Formula; System; Method; Remark; Result
O-terminated TiN(111) with 1 ML O on the sites of the next N layer and H on 1/3 of the O atoms; "reaction Ru(tmm)(CO)3 → Ru(tmm)(CO)2* + CO (Ru(tmm)(CO)3 = tricarbonyl(trimethylenemethane)ruthenium) at a full inhibitor layer of 3-hexyne (bound by hexyne + H* → C6H11*; 3.1 per nm²), less one molecule per cell,, 1.62 nm² cell, gas at 10 Pa"; transition-state theory on rev-vdW-DF2//r2SCAN+rVV10; "not checked against measurements; a spectator ligand has slipped on or left its metal; from a constrained structure, not a true saddle; the true top may be higher; with estimated vibrations"; "log10 of the net rate per site in s⁻¹, ignoring competing reactions (150 °C) -33.5; log10 of the net rate per site in s⁻¹, ignoring competing reactions (250 °C) -27.2; log10 of the net rate per site in s⁻¹, ignoring competing reactions (350 °C) -22.9"
hydroxylated w-ZnO(0001) with 5.6 bridging OH nm⁻²; reaction RuCp2 → Ru(C5H5)* + C5H5* (RuCp2 = bis(cyclopentadienyl)ruthenium), 1.08 nm² cell, gas at 10 Pa; transition-state theory on rev-vdW-DF2//r2SCAN+rVV10; "this method missed its lab check on sticking probabilities; crowded by its periodic images; from a constrained structure, not a true saddle; the polar slab has an unscreened field; the product can fall back, so it assumes a further step that takes 1 s; with estimated vibrations"; "log10 of the net rate per site in s⁻¹, ignoring competing reactions (150 °C) -23.5; log10 of the net rate per site in s⁻¹, ignoring competing reactions (250 °C) -21.6; log10 of the net rate per site in s⁻¹, ignoring competing reactions (350 °C) -20.3; log10 of the net rate per site in s⁻¹, ignoring competing reactions (450 °C) -19.4"
clean (110) facet of W; "reaction Al(iBu)3 → Al(iBu)2* + iBu* (Al(iBu)3 = triisobutylaluminium) at a full inhibitor layer of (dimethylamino)trimethylsilane (bound by SiMe3(NMe2) → SiC5H14N* + ½ H2; 2.0 per nm²), less one molecule per cell,, 1.48 nm² cell, gas at 10 Pa"; transition-state theory on optB88-vdW//r2SCAN+rVV10; "not checked against measurements; from a constrained structure, not a true saddle; the product can fall back, so it assumes a further step that takes 1 s; with estimated vibrations"; "log10 of the net rate per site in s⁻¹, ignoring competing reactions (150 °C) 0.3; log10 of the net rate per site in s⁻¹, ignoring competing reactions (250 °C) 0.3; log10 of the net rate per site in s⁻¹, ignoring competing reactions (350 °C) -0.4"
OH-covered m-HfO₂(1̄11) (terminal hydroxyls: 2.3 nm⁻², bridging hydroxyls: 2.3 nm⁻²); "reaction Hf(NMe2)4 → Hf(NMe2)3* + NMe2* (Hf(NMe2)4 = tetrakis(dimethylamido)hafnium) at a full inhibitor layer of aniline (bound by aniline + OH* → C6H6N* + H2O; 4.6 per nm²), less one molecule per cell,, 1.31 nm² cell, gas at 10 Pa"; transition-state theory on optB88-vdW//r2SCAN+rVV10; "not checked against measurements; from a constrained structure, not a true saddle; the final products' energy is unknown; with estimated vibrations"; "log10 of the net rate per site in s⁻¹, ignoring competing reactions (150 °C) -50.1; log10 of the net rate per site in s⁻¹, ignoring competing reactions (250 °C) -42.2; log10 of the net rate per site in s⁻¹, ignoring competing reactions (350 °C) -36.8"
amorphous SiO₂ with 4.1 OH/nm²; "reaction O-H* + Ru(EtCp)(NC4H4) → O-Ru(EtCp)* + pyrrole (Ru(EtCp)(NC4H4) = (ethylcyclopentadienyl)(pyrrolyl)ruthenium) at a full inhibitor layer of (dimethylamino)trimethylsilane (bound by SiMe3(NMe2) + H* → SiC3H9* + C2H7N; 2.8 per nm²), 1.45 nm² cell, gas at 10 Pa"; transition-state theory on ωB97M-V//r2SCAN+rVV10; "not checked against measurements; one patch of a glass that a learned potential made; the slab has a lower form; with estimated vibrations"; "log10 of the net rate per site in s⁻¹, ignoring competing reactions (150 °C) -7.5; log10 of the net rate per site in s⁻¹, ignoring competing reactions (250 °C) -5.4; log10 of the net rate per site in s⁻¹, ignoring competing reactions (350 °C) -4.0"
clean (111) facet of Cu; "reaction [C6H5N]H* + Ta(NMe2)5 → [C6H5N]Ta(NMe2)4* + HNMe2 (Ta(NMe2)5 = pentakis(dimethylamido)tantalum) at a full inhibitor layer of aniline (bound by aniline → C6H6N* + ½ H2; 5.4 per nm²), 1.48 nm² cell, gas at 10 Pa"; transition-state theory on r2SCAN+rVV10; "not checked against measurements; a lower path may exist; an inhibitor lifts off the surface, over an unknown barrier; from a constrained structure, not a true saddle; includes a rearrangement of the surface; its electronic state is in doubt; the final products' energy is unknown; with estimated vibrations"; "log10 of the net rate per site in s⁻¹, ignoring competing reactions (150 °C) -89.1; log10 of the net rate per site in s⁻¹, ignoring competing reactions (250 °C) -72.4; log10 of the net rate per site in s⁻¹, ignoring competing reactions (350 °C) -61.1"
clean (0001) facet of Ru; "reaction [C3H5O]* + Ru(tmm)(CO)3 → [C3H5O]Ru(tmm)(CO)2* + CO (Ru(tmm)(CO)3 = tricarbonyl(trimethylenemethane)ruthenium) at a full inhibitor layer of acetone (bound by acetone → C3H5O* + ½ H2; 4.4 per nm²), 1.57 nm² cell, gas at 10 Pa"; transition-state theory on rev-vdW-DF2//r2SCAN+rVV10; "not checked against measurements; from a constrained structure, not a true saddle; the final products' energy is unknown; with estimated vibrations"; "log10 of the net rate per site in s⁻¹, ignoring competing reactions (150 °C) -22.0; log10 of the net rate per site in s⁻¹, ignoring competing reactions (250 °C) -18.0; log10 of the net rate per site in s⁻¹, ignoring competing reactions (350 °C) -15.3"
a-WO₃ with 4.1 OH/nm² (W native oxide model); "reaction C2H3O2* + H2 → AcOH + H* at a full inhibitor layer of acetic acid (bound by AcOH + OH* → C2H3O2* + H2O; 3.4 per nm²), 1.46 nm² cell, gas at 10 Pa"; transition-state theory on optB88-vdW//r2SCAN+rVV10; "r2SCAN+rVV10 missed its lab check on layers' densities and losses; from a constrained structure, not a true saddle; one patch of a glass that a learned potential made; other bonds change too; the loss may only thin the layer; the reference surface relaxed to a lower form; with estimated vibrations"; "log10 of the net rate per site in s⁻¹, ignoring competing reactions (150 °C) -8.8; log10 of the net rate per site in s⁻¹, ignoring competing reactions (250 °C) -6.4; log10 of the net rate per site in s⁻¹, ignoring competing reactions (350 °C) -4.7; log10 of the net rate per site in s⁻¹, ignoring competing reactions (450 °C) -3.5"
H-terminated Si₀.₅Ge₀.₅(100)-(2×1) (one H per dimer atom); reaction Ge-H* + Si3H8 → Ge-SiH3* + SiH3(SiH3), 1.22 nm² cell, gas at 10 Pa; transition-state theory on HSE06-D3(BJ)//r2SCAN+rVV10; "r2SCAN+rVV10 missed its lab check on sticking probabilities; one random arrangement of the alloy; with estimated vibrations"; "log10 of the net rate per site in s⁻¹, ignoring competing reactions (150 °C) -18.6; log10 of the net rate per site in s⁻¹, ignoring competing reactions (250 °C) -15.2; log10 of the net rate per site in s⁻¹, ignoring competing reactions (350 °C) -12.9; log10 of the net rate per site in s⁻¹, ignoring competing reactions (450 °C) -11.2"
clean (0001) facet of Co; "reaction CoCp(CO)2 → Co(C5H5)(CO)* + CO* (CoCp(CO)2 = dicarbonyl(cyclopentadienyl)cobalt) at a full inhibitor layer of acetylacetone (enol) (bound by Hacac → C5H7O2* + ½ H2; 2.7 per nm²), 1.47 nm² cell, gas at 10 Pa"; transition-state theory on rev-vdW-DF2//r2SCAN+rVV10; "not checked against measurements; from a constrained structure, not a true saddle; the inhibitors move aside, over an unknown barrier; the top may be a constrained point on the way into the layer; with estimated vibrations"; "log10 of the net rate per site in s⁻¹, ignoring competing reactions (150 °C) -14.5; log10 of the net rate per site in s⁻¹, ignoring competing reactions (250 °C) -12.0; log10 of the net rate per site in s⁻¹, ignoring competing reactions (350 °C) -10.3"
clean (111) facet of Rh; "reaction Ru(tmm)(CO)3 → C7H5O3Ru* + H* (by C-H scission; Ru(tmm)(CO)3 = tricarbonyl(trimethylenemethane)ruthenium), 0.99 nm² cell, gas at 10 Pa"; transition-state theory on rev-vdW-DF2//r2SCAN+rVV10; "this method missed its lab check on sticking probabilities; its electronic state is in doubt; other bonds change too; r2SCAN+rVV10's magnetism here may be an artefact"; "log10 of the net rate per site in s⁻¹, ignoring competing reactions (150 °C) 4.2; log10 of the net rate per site in s⁻¹, ignoring competing reactions (250 °C) 4.2; log10 of the net rate per site in s⁻¹, ignoring competing reactions (350 °C) 4.1; log10 of the net rate per site in s⁻¹, ignoring competing reactions (450 °C) 4.1"
a-Si₃N₄ with an areal density of 4.3 per nm² for NH₂ and 4.3 per nm² for NH; "reaction [C8H17O3P]H* + Ru(EtCp)2 → [C8H17O3P]Ru(EtCp)* + EtCpH (Ru(EtCp)2 = bis(ethylcyclopentadienyl)ruthenium) at a full inhibitor layer of octylphosphonic acid (bound by OctPO3H2 + NH2* → PC8H18O3* + NH3; 4.3 per nm²), 1.16 nm² cell, gas at 10 Pa"; transition-state theory on r2SCAN+rVV10; "not checked against measurements; from a constrained structure, not a true saddle; its edge-sharing tetrahedra may be unusually reactive; one patch of a glass that a learned potential made; the final products' energy is unknown; the slab has a lower form; with estimated vibrations"; "log10 of the net rate per site in s⁻¹, ignoring competing reactions (150 °C) -84.3; log10 of the net rate per site in s⁻¹, ignoring competing reactions (250 °C) -68.4; log10 of the net rate per site in s⁻¹, ignoring competing reactions (350 °C) -57.7"
amorphous Ta₂O₅ with 4.7 OH per nm² after the reaction O-H* + Ru(EtCp)(dmpd) → O-Ru(EtCp)* + Hdmpd; reaction Ru(EtCp)* + H2 → RuH* + EtCpH, 1.27 nm² cell, gas at 10 Pa; transition-state theory on ωB97M-V//r2SCAN+rVV10; "not checked against measurements; a bond of the adsorbed molecule is much longer than in the gas; a structure isn't fully relaxed; from a constrained structure, not a true saddle; one patch of a glass that a learned potential made; the precursor's own reaction is doubtful; the slab has a lower form; with estimated vibrations"; "log10 of the net rate per site in s⁻¹, ignoring competing reactions (150 °C) -39.0; log10 of the net rate per site in s⁻¹, ignoring competing reactions (250 °C) -30.1; log10 of the net rate per site in s⁻¹, ignoring competing reactions (350 °C) -24.0; log10 of the net rate per site in s⁻¹, ignoring competing reactions (450 °C) -19.7"
NH₂- and H-passivated Si(100)-(2×1) with one of each on every dimer and the NH₂ groups lined up on a single side of the row; reaction Si-H* + Ru(tmm)(CO)3 → Si-Ru(CO)3(tmm·H)* (Ru(tmm)(CO)3 = tricarbonyl(trimethylenemethane)ruthenium), 1.18 nm² cell, gas at 10 Pa; transition-state theory on HSE06-D3(BJ)//r2SCAN+rVV10; "r2SCAN+rVV10 missed its lab check on sticking probabilities; from a constrained structure, not a true saddle; the product can fall back, so it assumes a further step that takes 1 s; with estimated vibrations"; "log10 of the net rate per site in s⁻¹, ignoring competing reactions (150 °C) -15.4; log10 of the net rate per site in s⁻¹, ignoring competing reactions (250 °C) -12.7; log10 of the net rate per site in s⁻¹, ignoring competing reactions (350 °C) -10.8; log10 of the net rate per site in s⁻¹, ignoring competing reactions (450 °C) -9.9"
amorphous Al₂O₃ with 7.2 OH per nm² after the reaction O-H* + CoCp2 → O-Co(C₅H₅)* + CpH; reaction Co(C5H5)* + H2 → CoH(C5H5)* + H* (with that H on an atom that held the fragment), 1.11 nm² cell, gas at 10 Pa; transition-state theory on optB88-vdW//r2SCAN+rVV10; "not checked against measurements; includes a rearrangement of the surface; its electronic state is in doubt; one patch of a glass that a learned potential made; the precursor's own reaction is doubtful; the product can fall back, so it assumes a further step that takes 1 s; the product is barely a minimum; the reference surface isn't in its lowest form; the slab has a lower form; with estimated vibrations"; "log10 of the net rate per site in s⁻¹, ignoring competing reactions (150 °C) -16.3; log10 of the net rate per site in s⁻¹, ignoring competing reactions (250 °C) -15.5; log10 of the net rate per site in s⁻¹, ignoring competing reactions (350 °C) -15.0; log10 of the net rate per site in s⁻¹, ignoring competing reactions (450 °C) -14.6"
clean (110) facet of Mo; "reaction C2H3O* → CH3* + CO* at a full inhibitor layer of acetic acid (bound by AcOH → C2H3O* + O* + ½ H2; 3.9 per nm²), 1.54 nm² cell"; transition-state theory on rev-vdW-DF2//r2SCAN+rVV10; "r2SCAN+rVV10 missed its lab check on layers' densities and losses; faster ways of decomposing weren't searched; the product can fall back, so it assumes a further step that takes 1 s; the products may lie far above their lowest places; with estimated vibrations"; log10 of the net rate per site in s⁻¹, ignoring competing reactions (150 °C) -11.8